crystal; space group; case; method; remark; result
MgCo6Ge6; P6/mmm; r2SCAN structure; r2SCAN meta-GGA; -; "resistivity–mean free path product for transport along a, constant-λ approximation 55.4 ×10⁻¹⁶ Ω m²; ρλ along the c axis at constant λ 6.87 ×10⁻¹⁶ Ω m²; resistivity scaling figure of merit ρλ (constant-λ approximation, from orientation-averaged σ) 16.5 ×10⁻¹⁶ Ω m²"
HfF4(100) with a single extra HfF4 formula unit; -; reaction Hf* + F* + H2(g) → HfH* + HF(g) at the added Hf atom (originally bonded to 6 F), 1.52 nm² cell; r2SCAN+rVV10; not checked against measurements; reaction energy of the ligand's uptake 2.01 eV
dissociation of GaClI into GaI and Cl in the gas phase; -; -; PBE0-D3(BJ)//ωB97X-D3(BJ); not checked against measurements; ΔE_diss(0 K) 2.28 eV
gaseous TaO(OMe)2; -; name: dimethoxooxotantalum; ωB97M-V without VV10//ωB97X-D3(BJ); -; total dipole moment 2.87 D
gaseous NHtBu; -; name: tert-butylaminyl radical; ωB97X-D3(BJ); -; "Hirshfeld spin population on the C atom not bonded to H 0.04; Hirshfeld spin population of the NH fragment 0.85"
the reaction 2 MoOF4(g) + 3 H2(g) → Mo(s) + MoO2F2(g) + 6 HF(g); -; -; rev-vdW-DF2; this method missed its lab check, putting depositions too far uphill; "ZPE-uncorrected reaction energy (electronic energies only) 2.08 eV; Gibbs free energy of reaction at 200 °C and 1 bar partial pressure of each gas 0.91 eV; Gibbs free energy of reaction at 300 °C and 1 bar partial pressure of each gas 0.60 eV; Gibbs free energy of reaction at 400 °C and 1 bar partial pressure of each gas 0.28 eV"
H atom transfer from adsorbed SiH2Br2 to the Si-terminated (112) surface of tetragonal MoSi2, leaving SiHBr2*; -; -; harmonic transition-state theory on rev-vdW-DF2; this method missed its lab check on barriers; "log10 kf(200 °C) in s⁻¹ 8.6; log10 kf(300 °C) in s⁻¹ 9.2; log10 kf(400 °C) in s⁻¹ 9.6; base-10 logarithm of the per-site reverse rate constant in s⁻¹ at 300 °C and unit coverages -1.0; log10 of the probability of reaction per surface impingement from the gas at 300 °C -3.4"
CH3CH2CH2CH2 on the Sc/Si-terminated ScSi(010) surface (c < a < b setting); -; -; optB88-vdW//rev-vdW-DF2; the same calculation in rev-vdW-DF2 missed its lab check; energy of formation from CH4(g) and H2(g) 1.69 eV
gaseous HfMe4; -; name: tetramethylhafnium; ωB97M-V without VV10//ωB97X-D3(BJ); not checked against measurements; average static electronic dipole polarizability 14.5 Å³
gaseous ScOF⁻; -; doublet, anion of: fluorooxoscandium; ωB97X-D3(BJ); -; zero-point energy correction 0.103 eV
low-density a-InGaZnO4 (ρ = 5.24 g/cm³); -; O atom (bonded to 2 In and 2 Zn at 1.98 to 2.24 Å), defect-free, quenched sample 7; r2SCAN meta-GGA; "such values missed their lab check; a learned potential made the glass"; "¹⁷O C_Q 1.89 MHz; electric-field-gradient (EFG) asymmetry η 0.65"
rock-salt TiN; Fm-3m; Sn migration by the vacancy mechanism, path: the lowest for long-range travel, on Ti's site, paired with a vacancy of Ti; r2SCAN meta-GGA; not checked against measurements; diffusion barrier 3.82 eV
rutile TiO2 with 1 Al for Ti and 1 Ta for Ti in 8 formula units; -; lowest arrangement found, (001) film at +2% biaxial strain, space group Cm, the ideal rutile cell's axes a ≤ b; GGA-PBEsol; "not checked against measurements; undoped rutile TiO2 comes out much too soft; includes local shifts around the defects"; "average Ti polar off-centering along a 0.029 Å; average Ti polar off-centering along b 0.029 Å; average Ti polar off-centering along c 0.032 Å"
HN(CH3)2* → CH3NHCH2* + H* on Al/Co-terminated CoAl(110); -; -; RPBE//rev-vdW-DF2; -; "activation energy (Ea) relative to the adsorbed reactant state 0.82 eV; energy of the activated complex relative to the reactant in the gas phase 0.55 eV"
a-SiO2 with an OH site density of 4.1 sites/nm²; -; "reaction [C5H13O2Si]* + Mo(CO)6 → [C5H13O2Si]Mo(CO)5* + CO at a full inhibitor layer of trimethoxy(propyl)silane (bound by Si(nPr)(OMe)3 + H* → SiC5H13O2* + CH4O; 2.8 per nm²), 1.45 nm² cell"; r2SCAN+rVV10; "one patch of a glass that a learned potential made; the slab has a lower form"; "QTAIM charge of the reacting O atom at the transition state -1.42 e; QTAIM charge of the reacting Mo atom at the transition state 1.42 e; QTAIM charge of the reacting C atom at the transition state 1.16 e"
HfZrO4; P2_1; P substitutional on Zr, an ordered alloy; DD-RSH-CAM; this method missed its lab check; "(+1/-1) CTL above the VBM 4.10 eV; (+1/-1) CTL below the CBM 2.64 eV"
a-Al2O3 with an OH site density of 7.2 sites/nm²; -; "bis(ethylbenzene)molybdenum adsorbed on a full inhibitor layer of acetylacetone (enol) (bound by Hacac + OH* → C5H7O2* + H2O; 3.6 per nm²), 1.11 nm² cell"; HSE06-D3(BJ)//r2SCAN+rVV10; "not checked against measurements; crowded by its periodic images; one patch of a glass that a learned potential made; the slab has a lower form"; energy change on adsorption of the intact molecule (negative if bound) -0.88 eV
Te adatom on free-standing monolayer 2H-MoS2; -; -; HSE06 hybrid DFT; "a charge is only barely stable; such values missed their lab check"; "(+1/0) CTL above the VBM 0.04 eV; donor ionization energy (+1/0) 2.19 eV; position of the +1/0 defect transition level relative to E_vac -6.34 eV"
breakdown of SiHOH already adsorbed on ruthenium (10-11) into OH* and SiH*; -; -; optB88-vdW//rev-vdW-DF2; the same calculation in rev-vdW-DF2 missed its lab check; activation energy (Ea) relative to the adsorbed reactant state 0.71 eV
Si; -; O interstitial defect complexed with a H interstitial defect, in its lowest form at each charge; HSE06 hybrid DFT; -; "Fermi level above EV at which the stable charge state changes between +1 and -1, for a hydrostatic volume change of -1.5% 0.675 eV; Fermi level above EV at which the stable charge state changes between +1 and -1, for a hydrostatic volume change of +1.5% 0.722 eV; thermodynamic transition level +1/-1 above the valence band edge for -2% biaxial strain on (001), in the most stable defect orientation 0.570 eV; thermodynamic transition level +1/-1 above the valence band edge for +2% biaxial strain on (001), in the most stable defect orientation 0.575 eV; thermodynamic transition level (+1/-1) relative to the valence band maximum, uniaxial stress along [110] giving -1% strain, energetically preferred orientation 0.621 eV; thermodynamic transition level (+1/-1) relative to the valence band maximum, uniaxial stress along [110] giving +1% strain, energetically preferred orientation 0.673 eV"
the reaction ScCp2* → Sc(Cp)* + (Cp)* on Al/Sc-terminated Al3Sc(111); -; -; optB88-vdW//rev-vdW-DF2; this method puts whole depositions too far uphill; reaction energy relative to isolated adsorbed species, without coadsorbate interactions -0.05 eV
H2PO4⁻-assisted hydrolysis of the Si–O bond in Si(OSiH3)F2-OSiH3 (SiO2 cluster model) in aqueous solution; -; 3 further explicit waters, etchant at 1 mol/L, associative path; PBE0-D3(BJ)/SMD//B3LYP-D4; "this method missed its lab check; the change with temperature is unreliable"; "lg(k/s⁻¹) per bond from Eyring theory at 80 °C and c(etchant) = 1 mol/L 4.6; lg(k/s⁻¹) per bond from Eyring theory at 160 °C and c(etchant) = 1 mol/L 4.3"
polar orthorhombic (Pca21) Hf0.5Zr0.5O2 with Al on 6.25% of the cation sites and Ta on 6.25% of the cation sites; -; (001) film at -2% biaxial strain, one quasi-random Hf14Zr14Al2Ta2O64 cell, single domain, axis 1 the long one and 3 along the polarization as counted from fluorite; DFT-LDA; not checked against measurements; "e33 -1.05 C/m²; e31 -1.03 C/m²; e32 -1.65 C/m²; e15 -0.19 C/m²; e24 0.70 C/m²"
gas-phase reaction CH3C(O)OH + Si(NH2)(OSiH3)3 → NH3 + Si(OSiH3)3(OC(O)(CH3)); -; "second reactant: a molecular model of an amino group on oxide; surface modeled: silicon oxynitride"; PBE0-D3(BJ)//ωB97X-D3(BJ); not checked against measurements; reaction enthalpy ΔHr (298 K) -39.5 kJ/mol